{"compound": "3C-SiC", "space_group": "F-43m", "system": "W on C's site", "method": "DFT (r2SCAN)", "distance from the W atom to its nearest neighbour, C (charge +4) [Å]": 2.07, "displacement of the W atom from the lattice site (charge +4) [Å]": 1.42, "distance from the W atom to its nearest neighbour, Si (charge +2) [Å]": 2.27, "displacement of the W atom from the lattice site (charge +2) [Å]": 0.92, "distance from the W atom to its nearest neighbour, Si (charge +1) [Å]": 2.24, "displacement of the W atom from the lattice site (charge +1) [Å]": 1.00}
{"compound": "C", "space_group": "Fd-3m", "system": "interstitial W", "method": "DD-RSH-CAM", "distance from the W atom to its nearest neighbour, C (charge +2) [Å]": 1.83, "distance from the W atom to its nearest neighbour, C (charge +1) [Å]": 1.82, "distance from the W atom to its nearest neighbour, C (charge 0) [Å]": 1.74, "distance from the W atom to its nearest neighbour, C (charge -1) [Å]": 1.87}